Compound & Symmetry & Theory & Result \\
\hline
Mg2BeN2 & I4/mmm & r²SCAN+rVV10 & crystal density 2.03 g/cc; cohesive energy 4.41 eV per atom \\
tetragonal LaCo2Ge2 & I4/mmm & DFT-r2SCAN & crystal density 7.70 g/cc; formation energy with respect to competing phases -12 meV/atom; cohesive energy 4.77 eV per atom; D(EF) 0.64 per eV per atom \\